Q: What does PBE give for NbMoAl10 (#149) (remark: doubtful)?
A: The electronic density of states near the Fermi level (within about 0.4 eV) is 0.315 states/eV per atom.

Q: What does TPSS give for the Vac_Ta⁰ defect in TaV2 Laves phase (#227) (24-atom supercell) (remark: doubtful)?
A: The electronic density of states near the Fermi level (within about 0.4 eV) is 1.208 states/eV per atom.

Q: What does revPBE+D3(BJ) give for P substituting for Te in Sn2S3Te (P3m1) (1 in 4)?
A: The electronic density of states near the Fermi level (within about 0.4 eV) is 0.200 states/eV per atom.

Q: What does PBE give for NbPt2Si3 (Pmc21)?
A: The electronic density of states near the Fermi level (within about 0.4 eV) is 0.305 states/eV per atom.

Task: estimate the r²SCAN result for Zr3Ru2WSi3 (#38).
Answer: electronic density of states near the Fermi level (within about 0.4 eV) 0.352 states/eV per atom

Q: What does PBE+D3(BJ) give for the Se_i⁰ defect in Pt4SSe3Te4 (#156) (36-atom supercell)?
A: The electronic density of states near the Fermi level (within about 0.4 eV) is 0.359 states/eV per atom.

Task: estimate the PBE+D3(BJ) result for the V_S⁰ defect in Cd3SSe2 (#164) (24-atom supercell).
Answer: electronic density of states near the Fermi level (within about 0.4 eV) 0.143 states/eV per atom

Q: What does PBEsol give for B2 VMn?
A: The electronic density of states near the Fermi level (within about 0.4 eV) is 0.536 states/eV per atom.

Q: What does PBEsol give for Ta4MoWC2N4 (Cm)?
A: The electronic density of states near the Fermi level (within about 0.4 eV) is 0.178 states/eV per atom and the enthalpy of mixing ΔH_mix from the Pm end members Ta2WCN2 and Ta2MoCN2 is -1.227 meV/atom.

Q: What does revTPSS give for the V_Fe⁰ defect in FeAl6 (#63) (28-atom supercell)?
A: The electronic density of states near the Fermi level (within about 0.4 eV) is 0.411 states/eV per atom.

Task: estimate the r²SCAN result for the P_O defect (next to 2 Ru and 1 W) in WRuO4 (#65) (x_P = 12.5%).
Answer: electronic density of states near the Fermi level (within about 0.4 eV) 0.275 states/eV per atom

Task: estimate the PBEsol result for the Sb_Si defect (next to 1 C) in Si3CGe2 (#156) (1 out of 12).
Answer: electronic density of states near the Fermi level (within about 0.4 eV) 0.173 states/eV per atom

Task: estimate the PBEsol result for Ti4Ru5Ni (#123).
Answer: electronic density of states near the Fermi level (within about 0.4 eV) 0.757 states/eV per atom, spin polarization P close to the Fermi level -13.26 % and largest atomic spin magnetic moment 0.602 μ_B

Task: estimate the LDA result for the V_Ta⁰ defect (next to 4 S and 3 Se) in PdTa2S3Se3 (#8) (27-atom supercell).
Answer: electronic density of states near the Fermi level (within about 0.4 eV) 0.242 states/eV per atom

Q: What does AM05 give for GeSi2C2Sn (#119)?
A: The electronic density of states near the Fermi level (within about 0.4 eV) is 0.151 states/eV per atom.

Task: estimate the PBEsol result for A15 V3Si (Pm-3n) (remark: doubtful: the average over energy may be far from the value at the Fermi level itself, and can even change the other way).
Answer: electronic density of states near the Fermi level (within about 0.4 eV) 1.142 states/eV per atom

Q: What does r2SCAN+D3(BJ)-ATM give for the Si_Sb defect in pyrite-type PtSb2 (#205) (1 out of 32)?
A: The electronic density of states near the Fermi level (within about 0.4 eV) is 0.151 states/eV per atom.

Task: estimate the PBE result for MnPd2Li (#225).
Answer: electronic density of states near the Fermi level (within about 0.4 eV) 0.321 states/eV per atom, spin polarization P close to the Fermi level -11.75 % and largest atomic spin magnetic moment 3.835 μ_B

Task: estimate the PBE result for Pb substituting for In in InGaAsSb (R3m) (1 in 7) (remark: doubtful).
Answer: electronic density of states near the Fermi level (within about 0.4 eV) 0.165 states/eV per atom

Task: estimate the optB86b-vdW result for the V_Zr⁰ defect in ZrTaC2 (#166) (28-atom supercell).
Answer: electronic density of states near the Fermi level (within about 0.4 eV) 0.227 states/eV per atom

Q: What does PBEsol give for the Zr_Ir⁰ defect in Zr2Ir (#140) (24-atom supercell)?
A: The electronic density of states near the Fermi level (within about 0.4 eV) is 1.170 states/eV per atom.

Task: estimate the LDA result for the Te_Mo⁰ defect in MoNbTe4 (#187) (24-atom supercell) (remark: doubtful).
Answer: electronic density of states near the Fermi level (within about 0.4 eV) 0.695 states/eV per atom

Task: estimate the LDA result for CoNi3Si4 (#6) (at a (100) biaxial strain of +2%, indices referred to the ordered structure's axes).
Answer: electronic density of states near the Fermi level (within about 0.4 eV) 0.308 states/eV per atom

Task: estimate the revPBE result for the V_Mo⁰ defect (site 2 of 2) in δ3-MoN (32-atom supercell).
Answer: electronic density of states near the Fermi level (within about 0.4 eV) 0.437 states/eV per atom

Q: What does optB88-vdW give for PdZnAl6 (Pmmm)?
A: The electronic density of states near the Fermi level (within about 0.4 eV) is 0.342 states/eV per atom.

Q: What does RPBE give for Mg substituting for Co in NiCo2S4 (I41/amd) (1 in 8)?
A: The electronic density of states near the Fermi level (within about 0.4 eV) is 0.663 states/eV per atom.

Q: What does WC give for the La_Ba defect in Ba2FeNbO6 (#123) (x_La = 25%) (remark: not the ground state)?
A: The electronic density of states near the Fermi level (within about 0.4 eV) is 0.267 states/eV per atom, the spin polarization P close to the Fermi level is -46.15 %, the net μ_spin per cell is 7.589 μ_B and the largest atomic spin magnetic moment is 3.280 μ_B.

Q: What does r2SCAN+D3(BJ) give for a neutral S vacancy (next to 3 Sn) in SnPt3S2Se6 (P3m1) (36-atom cell)?
A: The electronic density of states near the Fermi level (within about 0.4 eV) is 0.106 states/eV per atom.

Task: estimate the LAK result for Ti4C3N (#221).
Answer: electronic density of states near the Fermi level (within about 0.4 eV) 0.220 states/eV per atom

Q: What does PBEsol give for the Mo_W⁰ defect in TaWMoN3 (#156) (24-atom supercell)?
A: The electronic density of states near the Fermi level (within about 0.4 eV) is 0.463 states/eV per atom.

Task: estimate the MS2 result for a neutral Au vacancy in Au2Bi (Fd-3m) (24-atom cell) (remark: doubtful).
Answer: electronic density of states near the Fermi level (within about 0.4 eV) 0.286 states/eV per atom

Task: estimate the PBE+D3(BJ) result for the P_Se defect (site 2 of 4) in TaW3Se8 (#187) (x_P = 4.17%).
Answer: electronic density of states near the Fermi level (within about 0.4 eV) 0.287 states/eV per atom